DFT results

compound  space group  case  functional  result
InSbS₃  Pnma  Sᵢ center  HSE06  E(0/+2) - E_VBM 0.97 eV; E_CBM - E(0/+2) 1.17 eV
(310)-oriented Mg₄VO₅ surface  I4/m  outermost layer Mg₄VO₅, subsurface Mg₄VO₅  r2SCAN+U  γ_surf 1.15 J m-2